Q: What does an independent-particle absorption spectrum (r2SCAN, shifted to HSE06's gap) give for O5Sr3Ti in I4/mcm?
A: The long-wave birefringence by independent particles is 0.037, the spread of the onset of absorption between polarisations is 0.13 eV, the long-wave refractive index by independent particles is 1.89, the electronic permittivity by independent particles is 3.58, the absorption coefficient at 589 nm is 0.00 per μm and the birefringence at 589 nm, if that lies below the direct gap is 0.041.

Q: What does DFT-r2SCAN give for Ni2B in I4/mcm?
A: The density is 8.32 g/cm³, the energy above competing phases is -21 meV/atom, the cohesive energy is 5.43 eV/atom and the states at Fermi level is 0.57 per eV per atom.
In the lab, it shows a density of 8.03 g/cm³ (X-ray).

Task: estimate the Boltzmann equation in r2SCAN result for AgCaF4 in I4/mcm (remark: without scattering by spins).
Answer: ratio of the best direction's lattice thermal conductivity to the worst's at 300 K by the Boltzmann equation in r2SCAN 1.26, lattice thermal conductivity in its worst direction at 300 K by the Boltzmann equation in r2SCAN 3.74 W/(m K), mean lattice thermal conductivity at 300 K by the Boltzmann equation in r2SCAN 4.07 W/(m K) and mean lattice thermal conductivity in r2SCAN at 300 K in grains of 20 nm 2.11 W/(m K)

Task: estimate the DFT-HSE06 result for BaMnTeO6 in P312.
Answer: calculated least direct gap 3.85 eV

Q: What does DFT-r2SCAN give for Al3RhSc4 in Im-3m (spin-orbit: if heavy)?
A: The logarithmic mean energy of the phonons that couple in r2SCAN, with any correction for spin-orbit coupling is 15.6 meV and the product of λ and the phonons' mean square energy in r2SCAN, with any correction for spin-orbit coupling is 67 meV².

Q: What does DFT-r2SCAN give for In5Zr4 in I4/mmm?
A: The density is 7.73 g/cm³, the energy above competing phases is 68 meV/atom, the cohesive energy is 4.21 eV/atom and the states at Fermi level is 0.77 per eV per atom.

Q: What does DFT-HSE06 give for CuS2Sm in P2_1/c (remark: 4f levels left out)?
A: The calculated least direct gap is 2.09 eV and the calculated band gap with spin-orbit coupling is 2.08 eV.

Task: estimate the DFT-r2SCAN result for Al6MoNb in P4/mmm.
Answer: largest atomic moment 0.57 μB, magnetisation 0.00 T, size of the spin polarisation at Fermi level 0.00 % and lead of parallel spins over the best other order -20 meV per magnetic atom

Q: What does DFT-r2SCAN give for InN2Y3 in P6_3/mmc?
A: The resistivity at 300 K of a square wire 8 nm wide in r2SCAN, with any correction for spin-orbit coupling is 35.9 μΩ cm, the Drude lifetime of the electrons at 300 K is 9.2 fs, the phonon-limited resistivity at 77 K by Ziman's formula in r2SCAN, with any correction for spin-orbit coupling is 6.90 μΩ cm, the plasma energy in r2SCAN is 3.89 eV, the rise of the phonon-limited resistivity with temperature at 300 K in r2SCAN, with any correction for spin-orbit coupling is 0.360 % per K and the ratio of the highest to the lowest resistivity by direction in r2SCAN, with any correction for spin-orbit coupling is 16.02.

Q: What does DFT-r2SCAN give for gamma-O2Te?
A: The lattice thermal conductivity in its best direction at 300 K by the Boltzmann equation in r2SCAN is 2.92 W/(m K).

Task: estimate the r2SCAN with the coupling to phonons result for NiPt3Si4 in P2_1/m.
Answer: Sommerfeld coefficient γ in r2SCAN 6.38 mJ/(mol K²)

Q: What does DFT-r2SCAN give for BiZr3 in I-4?
A: The bulk modulus is 101 GPa.

Task: estimate the DFT-r2SCAN result for a π-BGdO3(010) slab in C2/c.
Answer: ionization potential 6.2 eV

Task: estimate the r2SCAN+U result for HfO6V2 in C2/m.
Answer: calculated least direct gap 1.46 eV and calculated band gap with spin-orbit coupling 1.41 eV

Task: estimate the DD-r2SCANH with spin-orbit coupling result for Mg4Te3Se in Pmm2.
Answer: calculated band gap 3.5 eV

Q: What does the Boltzmann equation for a metal (r2SCAN, scaled by Ziman's formula, with PBEsol's spin-orbit correction) give for BeHfTe in Cmcm?
A: The phonon-limited resistivity at 77 K by Ziman's formula in r2SCAN, with any correction for spin-orbit coupling is 5.30 μΩ cm.